Simulation summary

Compound & Symmetry & Case & observed & Method & Remark & Result \\
\hline
monoclinic hafnium oxide & - & Sr_{Hf}–Sr_{Hf} center & - & r2SCAN & the host may rearrange around Sr_Hf–Sr_Hf(0); the host may rearrange around Sr_Hf–Sr_Hf(-2) & transition level (2-/0) above Ev 0.43 eV \\
CaAuIn2 & Cmcm & Si in dilute solid solution & - & r2SCAN & it replaces In & dissolution energy at saturation 0.74 eV; solute misfit volume -9.3 Å³ per solute atom \\
tetragonal LaPt2Ge2 & - & (101) face, terminated by half a layer of La, with PtGe beneath & - & r2SCAN & - & surface energy σ 1.19 J/m2 \\
V0.375Zr0.625O2 & P21/c & randomly substituted solid solution & - & r2SCAN & The cell didn't keep the structure that is given, since its atoms lie 0.33 Å (rms) from their sites, so its values are those of a distorted form & average magnitude of the local V spin moment (atomic spheres) 0.77 μB \\
La2RhCuZn4 & Amm2 & (100) face, terminated by half a layer of Zn, with LaCu beneath & - & r2SCAN & - & WF 3.47 eV \\
Zr5Sb3S & P63/mcm & (0001) face, terminated by half a layer of Zr2S, with Zr3Sb3 beneath & - & r2SCAN & - & tensile surface stress τ averaged over in-plane directions 1.2 N/m \\
tantalum pentoxide & Pmmn & (110) face, O-terminated, with TaO beneath & - & r2SCAN & - & out-of-plane displacement of outer oxygen atoms (positive away from the slab centre) -0.12 Å \\
AgCd2GaS4 & I-42m & (110) face, S-terminated, with 2 Cd beneath, from the bulk band edges & - & r2SCAN & - & EA 4.66 eV \\
15R-zinc sulfide & - & - & ZnS (phase not stated): cohesive energy 615.51 kJ/mol (standard enthalpy of atomisation at 298 K), density 4.102 g/cm³ & r2SCAN & - & energy above hull (E_hull) 0.0 meV atom⁻¹; atomization energy per atom 3.19 eV atom⁻¹; density ρ 4.13 g/cm³ \\
GaAl4Sb5 & Imm2 & O_{Sb}, 4d position, fractional coordinates 0, 0.1, 0.75, optimal growth conditions for forming this defect & - & r²SCAN+rVV10 with HSE06 band edges & further charges may be stable & defect formation energy at mid-gap 2.94 eV \\
Ca2TiO4 & I4/mmm & (100) surface, ending in Ca2TiO4 over Ca2TiO4 & - & r2SCAN & - & surface energy σ 1.06 J/m2 \\
Ag3Sn2Ge3P6 & I-43m & (100) face, terminated by half a layer of Ge, with 2 Sn beneath, from the bulk band edges & - & r2SCAN & - & EA 4.27 eV \\